Simulation summary

Compound	Space group	Method	Maximum local magnetic moment [Bohr magnetons]	Magnetization [T]	E(lowest non-FM order) − E(FM) [meV per magnetic atom]
Lu2RuO6	P2_12_12_1	r²SCAN	1.05	0.21	4